With r2SCAN, we obtain for an O atom (bonded to 1 In, 1 Ga and 1 Zn; 3.53 Å from the defect) at an O vacancy (charge 0; the missing O was bonded to 1 Ga and 2 Zn; nearest metals Zn at 1.8 Å, Zn at 2.4 Å, Ga at 3.5 Å, Zn at 3.6 Å and Zn at 3.6 Å) in InGaZnO4 (amorphous) (remark: not checked against measurements; a learned potential made the glass; it may ionize in a larger cell; includes a lasting rearrangement of the glass; with the core hole its sign may differ) an initial-state O 1s core-level shift (CLS) from the mean O binding energy in the defect-free film of 0.12 eV and an O 1s BE shift (initial state only, same atom, defective minus pristine) of -0.15 eV.